Calculated properties

Within WC, a neutral O vacancy (site 4 of 6) in SrLaFeSnO6 (space group Pc) (40-atom cell) (remark: not the ground state) is found to have a total magnetic moment per cell of 20 μ_B and a maximum spin magnetic moment on a single atom of 3.997 μ_B.
Within LDA, Re substituting for Ta in Ba3SrTa2O9 (space group P-3m1) (1 in 4) is found to have a total magnetic moment per cell of 2 μ_B and a maximum spin magnetic moment on a single atom of 1.185 μ_B.
Nickel incorporated on the silicon sublattice (site 2 of 2) in pseudowollastonite-type strontium metasilicate (1 in every 6 substituted) was studied in r2SCAN, where its total magnetic moment per cell equals 4 μ_B and its maximum spin magnetic moment on a single atom equals 2.033 μ_B.
A neutral gallium vacancy defect (next to 1 Ga and 3 P) in Ga$_3$P$_2$As (space group #12) (36-atom host supercell) was studied in WC (remark: doubtful), where its total magnetic moment per cell equals 0.333 μ_B and its maximum spin magnetic moment on a single atom equals 0.076 μ_B.
Within r2SCAN, tungsten incorporated on the vanadium sublattice (site 1 of 4) in V$_2$O$_3$F$_3$ (space group #1) (1 in every 12 substituted) is found to have a total magnetic moment per cell of 7 μ_B and a maximum spin magnetic moment on a single atom of 0.782 μ_B.
Within MS-B86bl, lead incorporated on the scandium sublattice in zircon scandium orthovanadate (x_Pb = 25%) (remark: doubtful: the moment doesn't fit the electron count, so bands are partly filled on this k-mesh) is found to have a total magnetic moment per cell of 0.664 μ_B and a maximum spin magnetic moment on a single atom of 0.202 μ_B.
A neutral lanthanum vacancy defect in CaLa$_2$O$_4$ (space group #227) (28-atom host supercell) was studied in r2SCAN, where its total magnetic moment per cell equals 3 μ_B and its maximum spin magnetic moment on a single atom equals 0.355 μ_B.
Lead incorporated on the iron sublattice in iron(III) arsenate (space group #31) (1 in every 4 substituted) was studied in WC (remark: not the ground state), where its total magnetic moment per cell equals 14 μ_B and its maximum spin magnetic moment on a single atom equals 3.760 μ_B.
Phosphorus incorporated on the oxygen sublattice in CaNi$_3$O$_4$ (space group #223) (1 in every 16 substituted) was studied in HISS, where its total magnetic moment per cell equals 1 μ_B and its maximum spin magnetic moment on a single atom equals 0.398 μ_B.
H substituting for O (site 3 of 3) in Lu2Si2O7 (space group C2/m) (1 in 28) was studied in PBEsol, where its total magnetic moment per cell equals 1 μ_B and its maximum spin magnetic moment on a single atom equals 0.096 μ_B.
Within LDA, Pt substituting for Co in Co2FeAl (space group Fm-3m) (1 in 16) is found to have a total magnetic moment per cell of 39.55 μ_B and a maximum spin magnetic moment on a single atom of 2.635 μ_B.
Within r2SCAN, chlorine incorporated on the tellurium sublattice (site 5 of 7) in Cd$_8$SeTe$_7$ (space group #160) (x_Cl = 14.3%) (remark: doubtful) is found to have a total magnetic moment per cell of 0.111 μ_B and a maximum spin magnetic moment on a single atom of 0.035 μ_B.